DFT results

derived from HSE06, and from the study of doping limits (r2SCAN+rVV10, against HSE06's band edges) predicts that Ag2CdGeTe2Se2 [C2] has a width of the Fermi-level window between the doping limits of 0.32 eV.

derived from HSE06, and from the study of doping limits (r2SCAN, against HSE06's band edges) predicts that Ge1 La2 Mg1 O6 [R$\bar{3}$, #148] has a width of the Fermi-level window between the doping limits of 2.67 eV.

derived from HSE06, and from the study of doping limits (r2SCAN, against HSE06's band edges) gives Al1 N1 a width of the Fermi-level window between the doping limits of 5.60 eV.

derived from HSE06, and from the study of doping limits (r2SCAN+rVV10, against HSE06's band edges) predicts that CuAu-ordered GaAlAs$_{2}$ has a width of the Fermi-level window between the doping limits of 2.61 eV.

derived from HSE06, and from the study of doping limits (r2SCAN, against HSE06's band edges) gives rock-salt BaO [Fm$\bar{3}$m, #225] a width of the Fermi-level window between the doping limits of 3.75 eV.

derived from HSE06, and from the study of doping limits (r2SCAN+rVV10, against HSE06's band edges) predicts that Cd1 In4 Sb4 Se1 [R3m, #160] has a width of the Fermi-level window between the doping limits of 0.86 eV.

derived from HSE06, and from the study of doping limits (r2SCAN, against HSE06's band edges) predicts that Ba1 N2 Ti1 [P4/nmm, #129] has a width of the Fermi-level window between the doping limits of 2.38 eV.

derived from HSE06, and from the study of doping limits (r2SCAN, against HSE06's band edges) gives alpha-Zn$_{2}$V$_{2}$O$_{7}$ [C2/c, #15] a width of the Fermi-level window between the doping limits of 2.60 eV.

derived from HSE06, and from the study of doping limits (r2SCAN+rVV10, against HSE06's band edges) gives Pt3 S8 Ta2 [Pbam, #55] a width of the Fermi-level window between the doping limits of 2.40 eV.

derived from HSE06, and from the study of doping limits (r2SCAN, against HSE06's band edges) gives Al1 As1 S1 Zn1 [R3m, #160] a width of the Fermi-level window between the doping limits of 1.39 eV.

derived from HSE06, and from the study of doping limits (r2SCAN, against HSE06's band edges) predicts that cubic CdO$_{2}$ [Pa$\bar{3}$, #205] has a width of the Fermi-level window between the doping limits of 2.61 eV.

derived from HSE06, and from the study of doping limits (r2SCAN, against HSE06's band edges) gives tetragonal LiInO$_{2}$ a width of the Fermi-level window between the doping limits of 2.13 eV.

derived from HSE06, and from the study of doping limits (r2SCAN, against HSE06's band edges) predicts that orthorhombic ZnGeN2 [Pna21] has a width of the Fermi-level window between the doping limits of 2.03 eV.

derived from HSE06, and from the study of doping limits (r2SCAN+rVV10, against HSE06's band edges) gives Ag1 Al1 Te4 Zn2 [I$\bar{4}$2m, #121] a width of the Fermi-level window between the doping limits of 0.83 eV.

derived from HSE06, and from the study of doping limits (r2SCAN+rVV10, against HSE06's band edges) predicts that Cd1 Hg3 Te4 [P$\bar{4}$3m, #215] has a width of the Fermi-level window between the doping limits of 1.15 eV.

derived from HSE06, and from the study of doping limits (r2SCAN, against HSE06's band edges) predicts that ZrSi2O6 [C2/c] has a width of the Fermi-level window between the doping limits of 5.45 eV.

derived from HSE06, and from the study of doping limits (r2SCAN+rVV10, against HSE06's band edges) gives Hg1 Mg2 Te3 [Cc, #9] a width of the Fermi-level window between the doping limits of 1.53 eV.

derived from HSE06, and from the study of doping limits (r2SCAN, against HSE06's band edges) predicts that Ba7SrTi8O24 [I4mm] has a width of the Fermi-level window between the doping limits of 3.35 eV.

derived from HSE06, and from the study of doping limits (r2SCAN, against HSE06's band edges) gives Cd1 Cu2 S2 Sn1 Te2 [C2, #5] a width of the Fermi-level window between the doping limits of 0.50 eV.

derived from HSE06, and from the study of doping limits (r2SCAN, against HSE06's band edges) gives Cu1 Pr1 Se2 [P2$_{1}$/c, #14] a width of the Fermi-level window between the doping limits of 0.81 eV.

derived from HSE06, and from the study of doping limits (r2SCAN+rVV10, against HSE06's band edges) gives CaAl2Si2-type BaMg$_{2}$As$_{2}$ a width of the Fermi-level window between the doping limits of 2.42 eV.

derived from HSE06, and from the study of doping limits (r2SCAN, against HSE06's band edges) gives zinc-blende ZnO a width of the Fermi-level window between the doping limits of 4.44 eV.

derived from HSE06, and from the study of doping limits (r2SCAN+rVV10, against HSE06's band edges) gives Al1 Na1 Te2 [I4/mcm, #140] a width of the Fermi-level window between the doping limits of 1.73 eV.